Formula  Space group  System  experimental value  Theory  Net moment [μB per atom]
rhombohedral lanthanum iron oxide  R-3c  -4.5% biaxial strain in the (0001) plane  unstrained LaFeO3 (orthorhombic perovskite, Pnma): saturation moment per atom = 0.0088 μB (single crystal, in a saturating field, weak ferromagnetic moment of canted antiferromagnet, bulk)  PBE  0.00